Calculated properties

VSn2S3Se3 [P3m1], -2% biaxial strain in the (0001) plane by LDA -> calculated energy gap 0.00 eV
Zr2SiGe [Pmn21] by PBEsol -> calculated energy gap 0.00 eV